When In<sub>2</sub>AlPSb<sub>2</sub> (#44) is calculated with B3LYP, the calculated band gap is 0.71 eV.